Simulation summary

Within DFT (r2SCAN), Ta₄N₅ (I4/m) (face: (1 1 0)) is found to have an area fraction of {110} facets in the Wulff shape of 0.0 %.

ordered Mg₀.₅Zn₀.₅Te (P4̄m2) (face: (1 1 0)) was studied in r2SCAN+rVV10, where its area fraction of {110} facets in the Wulff shape equals 0.0 %.